{"compound": "orthorhombic IrInSn3", "space_group": "Pmma", "method": "r2SCAN meta-GGA", "average partial charge on iridium by Bader partitioning [e]": -1.26, "average partial charge on indium by Bader partitioning [e]": 0.42, "average partial charge on tin by Bader partitioning [e]": 0.28}
{"compound": "tetragonal Sc3Mg2Zr", "space_group": "P4/mmm", "method": "r2SCAN meta-GGA", "average QTAIM atomic volume of Sc [Å^3]": 17.6, "average QTAIM atomic volume of Mg [Å^3]": 27.2, "average QTAIM atomic volume of Zr [Å^3]": 34.8}
{"compound": "hexagonal CrAs", "space_group": "P6_3/mmc", "method": "r2SCAN meta-GGA", "imaginary part of the interband dielectric function at 3 eV": 18, "imaginary part of the interband dielectric function at 5 eV": 11}
{"compound": "rhombohedral AgSc(SeO4)2", "space_group": "R-3", "method": "r2SCAN meta-GGA", "electric field gradient Vzz at Se [×10²¹ V/m²]": -6.69, "ηQ(Se)": 0.00}
{"compound": "ZrAg2", "space_group": "Cmcm", "method": "r2SCAN meta-GGA", "11 component of the elastic stiffness tensor in Voigt notation [GPa]": 178, "12 component of the elastic stiffness tensor in Voigt notation [GPa]": 103, "13 component of the elastic stiffness tensor in Voigt notation [GPa]": 72.5, "22 component of the elastic stiffness tensor in Voigt notation [GPa]": 194, "23 component of the elastic stiffness tensor in Voigt notation [GPa]": 71.2, "33 component of the elastic stiffness tensor in Voigt notation [GPa]": 196}
{"compound": "monoclinic Ca8Ga2Sn", "space_group": "C2/m", "method": "r2SCAN meta-GGA", "magnetization [T]": 0.056, "P(EF) [%]": 49}
{"compound": "Fe3PtSb8", "space_group": "P2/m", "method": "r2SCAN meta-GGA", "first-neighbor distance r(Fe–Sb) [Å]": 2.53, "first-neighbor distance r(Pt–Sb) [Å]": 2.68}
{"compound": "orthorhombic ZrZnGe", "space_group": "Pnma", "method": "r2SCAN meta-GGA", "optical absorption per unit volume of a small spherical particle in water between 400 and 700 nm [μm²/μm³]": 12, "optical absorption per unit volume of a small spherical particle in water between 700 and 1350 nm [μm²/μm³]": 4.7}